Calculations on the (10-10) surface of Ti5Co in P63/mmc (4.7 Å film) with WC yield a density of states N(E) averaged over approximately E_F ± 0.2 eV of 1.648 states/eV per atom.
With GGA-PBEsol, we obtain for a (10-11) film of Zn4Al (about 10 Å thick ({733} on the underlying cubic axes), with Ag for the outermost Zn) (remark: doubtful) a density of states N(E) averaged over approximately E_F ± 0.2 eV of 0.351 states/eV per atom.
Calculations on the tetragonal MgTaPt₂ (110) surface in P4/mmm (10.1 Å slab) with HSE (remark: doubtful) yield a density of states N(E) averaged over approximately E_F ± 0.2 eV of 0.429 states/eV per atom.
Calculations on a (101) thin film of BaPt₄Al₄ (≈8-Å-thick layer with the outermost Al substituted by Zn, indices in the ordered crystal's lattice basis) with LDA (remark: doubtful) yield a density of states N(E) averaged over approximately E_F ± 0.2 eV of 0.501 states/eV per atom.
With LDA, we obtain for the (010) surface of Ba6PtAs2 in C2/m (9.2 Å film) a density of states N(E) averaged over approximately E_F ± 0.2 eV of 0.721 states/eV per atom.
Calculations on a sheet of NbCr2Se6 in C2/m (1 layer) with vdW-DF2 yield a density of states N(E) averaged over approximately E_F ± 0.2 eV of 0.459 states/eV per atom, a spin polarization near E_F of 67.75 % and a maximum atom-resolved spin moment of 2.638 μ_B.
With GGA-PBEsol, we obtain for the (010) surface of ZrTi5C6 in C2/m (13.9 Å film) a density of states N(E) averaged over approximately E_F ± 0.2 eV of 0.327 states/eV per atom.
With r²SCAN, we obtain for a (100) thin film of Ta₂WMn (roughly 9 Å in thickness, corresponding to a {110} face of the cubic parent) a density of states N(E) averaged over approximately E_F ± 0.2 eV of 0.758 states/eV per atom.
With GGA-PBEsol, we obtain for the tetragonal CaAu₄Ag₂ (101) surface in I4/mmm (12.8 Å slab) a density of states N(E) averaged over approximately E_F ± 0.2 eV of 0.313 states/eV per atom.
Calculations on the orthorhombic TaPt (110) surface in Cmcm (10.8 Å slab) with GGA-PBEsol yield a density of states N(E) averaged over approximately E_F ± 0.2 eV of 1.003 states/eV per atom.
Calculations on trigonal ZrNb₂MoN₄ in P3m1 with r²SCAN yield a density of states N(E) averaged over approximately E_F ± 0.2 eV of 0.393 states/eV per atom.
Calculations on SrCaAuZn in Amm2 with PBEsol+D3 yield a density of states N(E) averaged over approximately E_F ± 0.2 eV of 0.650 states/eV per atom and an average Fermi velocity of 4.274 10⁵ m/s.
With GGA-PBEsol, we obtain for a sheet of 1T-TiTe2 in P-3m1 (3 layers) a density of states N(E) averaged over approximately E_F ± 0.2 eV of 0.482 states/eV per atom.
With GGA-PBEsol, we obtain for the tetragonal NbW (100) surface in P4/nmm (11.3 Å slab) a density of states N(E) averaged over approximately E_F ± 0.2 eV of 0.787 states/eV per atom.
With N12, we obtain for the (100) surface of ScHfCu in P4/nmm (7.8 Å film) a density of states N(E) averaged over approximately E_F ± 0.2 eV of 1.389 states/eV per atom.
Calculations on the orthorhombic La₃Pt₂NiZnSn₂ (010) surface in Amm2 (12.9 Å slab) with r2SCAN+rVV10 yield a density of states N(E) averaged over approximately E_F ± 0.2 eV of 0.660 states/eV per atom.
Calculations on Ni5Ga2Sb in I4/mmm with r²SCAN (remark: doubtful: the average over energy may be far from the value at the Fermi level itself, and can even change the other way) yield a density of states N(E) averaged over approximately E_F ± 0.2 eV of 0.522 states/eV per atom.
Calculations on the (10-10) surface of NiCuSb2 in P-3m1 (3.5 Å film) with GGA-PBEsol yield a density of states N(E) averaged over approximately E_F ± 0.2 eV of 0.524 states/eV per atom.
Calculations on a (001) thin film of Pb₂RuBiO₆ (~8 Å thick, indexed on the ordered crystal's axes) with GGA-PBEsol (remark: not the ground state) yield a density of states N(E) averaged over approximately E_F ± 0.2 eV of 0.259 states/eV per atom, a spin polarization near E_F of 28.25 % and a maximum atom-resolved spin moment of 1.289 μ_B.
With SOGGA, we obtain for a (100) thin film of Sr₂Ni₃ (~8 Å thick) a density of states N(E) averaged over approximately E_F ± 0.2 eV of 1.192 states/eV per atom.
Calculations on the hexagonal Ce₂In (112̄0) surface in P6₃/mmc (10.7 Å slab) with GGA-PBEsol yield a density of states N(E) averaged over approximately E_F ± 0.2 eV of 3.680 states/eV per atom, a spin polarization near E_F of 50.81 % and a maximum atom-resolved spin moment of 1.012 μ_B.
Calculations on the tetragonal Zr₆C₂N (001) surface in P4₂/mnm (10.0 Å slab) with HISS yield a density of states N(E) averaged over approximately E_F ± 0.2 eV of 0.542 states/eV per atom.
Calculations on a (110) thin film of NbNi₂Sn (ca. 11 Å thick, outermost tin exchanged for lead) with r²SCAN yield a density of states N(E) averaged over approximately E_F ± 0.2 eV of 0.495 states/eV per atom.
Calculations on the trigonal MgLaAu₂Zn₂ (101̄0) surface in P3̄m1 (7.8 Å slab) with AM05 yield a density of states N(E) averaged over approximately E_F ± 0.2 eV of 0.654 states/eV per atom.
With r2SCAN+D3(BJ)-ATM, we obtain for the tetragonal Nb₂TiMoC₄ (100) surface in I4̄m2 (4.4 Å slab) (remark: doubtful) a density of states N(E) averaged over approximately E_F ± 0.2 eV of 0.344 states/eV per atom.
With GGA-PBEsol, we obtain for a (100) film of Zr2PdH2 (about 8 Å thick) a density of states N(E) averaged over approximately E_F ± 0.2 eV of 0.830 states/eV per atom.
With LDA, we obtain for the tetragonal YMnFeSi₂ (100) surface in I4̄m2 (5.8 Å slab) a density of states N(E) averaged over approximately E_F ± 0.2 eV of 0.873 states/eV per atom, a spin polarization near E_F of -18.37 % and a maximum atom-resolved spin moment of 2.521 μ_B.
Calculations on a (110) film of NiAlP (about 12 Å thick (on the ordered crystal's own axes), with Tl for the outermost Al) with HSE yield a density of states N(E) averaged over approximately E_F ± 0.2 eV of 0.308 states/eV per atom.
Calculations on the tetragonal MgZr₄Rh₅ (110) surface in P4/mmm (9.2 Å slab) with HSE yield a density of states N(E) averaged over approximately E_F ± 0.2 eV of 0.438 states/eV per atom.
Calculations on the (100) surface of Ru2Co2NiSi10 in C2/m (9.1 Å film) with HSE yield a density of states N(E) averaged over approximately E_F ± 0.2 eV of 0.279 states/eV per atom.
Calculations on the (001) surface of SrCaAg in C2/m (7.2 Å film) with GGA-PBEsol yield a density of states N(E) averaged over approximately E_F ± 0.2 eV of 0.967 states/eV per atom.
With GGA-PBEsol, we obtain for the monoclinic MgTi₅N₆ (010) surface in C2/m (4.5 Å slab) (remark: doubtful) a density of states N(E) averaged over approximately E_F ± 0.2 eV of 0.326 states/eV per atom.